Calculations on AsBaCuOSr (No. 2) with DFT-HSE06 (remark: doubtful: a label or description may not fit the structure that was computed) yield an E − E(Pm order, 57% unlike pairs) of 3.946 meV atom⁻¹.